DFT results

crystal; space group; system; theory; remark; classical hole capture barrier at charge 0 from the configuration coordinate diagram [eV]; E_b (Marcus), hole capture, q = 0 [eV]
monoclinic hafnia; P2_1/c; O vacancy complexed with Nb at the Hf position (V_O–Nb_Hf), on O bonded to 4 Hf at 2.20 Å on average, magnetization 0 μB per cell at charge +1 and 1 μB per cell at charge 0; r2SCAN meta-GGA; "the host also self-traps holes; such barriers missed their lab check, and real ones can be far lower"; 1.81; 1.83